First-principles data

Cl–Si–Si–CH3 dimers at +1% strain
functional: Quantum ESPRESSO (PBE, equivalent core)
Si 2p shift of the left atom: 0.72 eV

Li₄TiS₄ [No. 23], (001) facet
functional: r2SCAN+rVV10
semilocal ionisation energy: 7.55 eV
semilocal electron affinity: 6.25 eV